SnAg2Te3 (Fdd2) by PBEsol -> theoretical band gap 0.00 eV [measured: SnAg2Te3 (phase not stated): band gap = 0.08 eV (thermal gap, transport)]